ordered Hf<sub>0.5</sub>Zr<sub>0.5</sub>O<sub>2</sub> (#7), complex of La substituting for Zr and Ta substituting for Hf (La<sub>Zr</sub>–Ta<sub>Hf</sub>), polar orthorhombic phase, Hf and Zr in alternate (001) planes, charge -1, spin 1/2, about C1 symmetry, nucleus: O with 1 Ta at 2.14 Å, 2 Zr at 2.14 to 2.29 Å and 1 Hf at 2.20 Å, 2.14 Å from the atom with the most spin / HSE06 / isotropic part of the ¹⁷O hyperfine tensor: 1.58 MHz / axial component of the ¹⁷O hyperfine tensor, (A∥ − A<sub>iso</sub>)/2: -3.25 MHz / Voronoi spin population of the atom: 0.038 electrons / p-projected spin magnetization within the atom's PAW sphere: 0.005 electrons
monoclinic HfO<sub>2</sub>, complex of Nb substituting for Hf and Sr substituting for Hf (Nb<sub>Hf</sub>–Sr<sub>Hf</sub>), charge -2, spin 1/2, about C1 symmetry, nucleus: O with 3 Hf at 2.06 to 2.31 Å and 1 Nb at 2.32 Å, 2.32 Å from the atom with the most spin / DD-PBE0 on HSE06 geometries / isotropic part of the ¹⁷O hyperfine tensor: -0.60 MHz / axial component of the ¹⁷O hyperfine tensor, (A∥ − A<sub>iso</sub>)/2: -2.84 MHz / Voronoi spin population of the atom: 0.027 electrons
cubic Y<sub>2</sub>O<sub>3</sub>, complex of Ge substituting for Y and N substituting for O (Ge<sub>Y</sub>–N<sub>O</sub>), charge +3, spin 1/2, on the Y site with 6 O at a mean 2.28 Å, about C1 symmetry, nucleus: O with 1 Ge at 1.94 Å and 3 Y at 2.34 to 2.40 Å, 2.87 Å from the atom with the most spin / HSE06 / isotropic part of the ¹⁷O hyperfine tensor: -7.40 MHz / axial component of the ¹⁷O hyperfine tensor, (A∥ − A<sub>iso</sub>)/2: -3.40 MHz / nuclear quadrupole coupling constant of ¹⁷O: -4.66 MHz / asymmetry parameter η: 0.28 / Voronoi spin population of the atom: 0.019 electrons / atomic s spin population ρ<sub>s</sub> (PAW sphere): 0.001 electrons
α-Al2O3 (R-3c), C on Al's site next to Ca on Al's site, charge -1, spin 1/2, about C1 symmetry, nucleus: O with 1 C at 1.43 Å and 3 Al at 1.91 to 2.11 Å, 1.43 Å from the atom with the most spin / DD-PBE0 on HSE06 geometries / isotropic part of the ¹⁷O hyperfine tensor: -36.8 MHz / axial component of the ¹⁷O hyperfine tensor, (A∥ − A<sub>iso</sub>)/2: -10.3 MHz / nuclear quadrupole coupling constant of ¹⁷O: -7.60 MHz / Voronoi spin population of the atom: 0.051 electrons
monoclinic ZrO<sub>2</sub>, complex of Al substituting for Zr and the H interstitial (Al<sub>Zr</sub>–H<sub>i</sub>), charge +1, spin 1/2, about C1 symmetry, nucleus: O with 3 Zr at 2.14 to 2.23 Å, with the most spin / r2SCAN on HSE06 geometries (remark: a lower, rearranged state exists; in a test radical the isotropic part was over 25% off the all-electron value) / isotropic part of the ¹⁷O hyperfine tensor: -89.1 MHz / axial component of the ¹⁷O hyperfine tensor, (A∥ − A<sub>iso</sub>)/2: -106 MHz
ZrSiO<sub>4</sub> (#141), complex of F substituting for O and the H interstitial (F<sub>O</sub>–H<sub>i</sub>), charge -1, spin 1/2, about C1 symmetry, nucleus: O with 1 Si at 1.65 Å and 2 Zr at 2.17 to 2.25 Å, 4.49 Å from the atom with the most spin / HSE06 / isotropic part of the ¹⁷O hyperfine tensor: -6.25 MHz / axial component of the ¹⁷O hyperfine tensor, (A∥ − A<sub>iso</sub>)/2: -0.35 MHz / Voronoi spin population of the atom: 0.002 electrons / atomic s spin population ρ<sub>s</sub> (PAW sphere): 0.001 electrons / p-projected spin magnetization within the atom's PAW sphere: 0.001 electrons
hexagonal La<sub>2</sub>O<sub>3</sub> (#164), Sb substituting for La (Sb<sub>La</sub>), charge -1, spin 1/2, about Cs symmetry, nucleus: O with 3 La at 2.28 to 2.33 Å, 3.02 Å from the atom with the most spin / HSE06 (remark: this charge is never the stable one) / isotropic part of the ¹⁷O hyperfine tensor: -15.4 MHz / axial component of the ¹⁷O hyperfine tensor, (A∥ − A<sub>iso</sub>)/2: -2.68 MHz / Voronoi spin population of the atom: 0.027 electrons / atomic s spin population ρ<sub>s</sub> (PAW sphere): 0.002 electrons / p-projected spin magnetization within the atom's PAW sphere: 0.013 electrons
alpha-quartz SiO2 (P3221), B on Si's site next to S on O's site, charge 0, spin 1/2, about C1 symmetry, nucleus: O with 2 Si at 1.61 to 1.62 Å, 2.93 Å from the atom with the most spin / r2SCAN on HSE06 geometries (remark: in a test radical the isotropic part was over 25% off the all-electron value) / isotropic part of the ¹⁷O hyperfine tensor: -9.92 MHz / axial component of the ¹⁷O hyperfine tensor, (A∥ − A<sub>iso</sub>)/2: -5.82 MHz